DFT results

NbWMo2 (Pm), +1% biaxial strain in the (001) plane
functional: GGA-PBEsol
lattice constant a: 5.532 Å
lattice constant b: 4.525 Å
lattice constant c: 5.446 Å
density: 12.12 g/cm³
mean distance to the nearest neighbour: 2.712 Å
shortest distance from Mo to its first shell of neighbours: 2.712 Å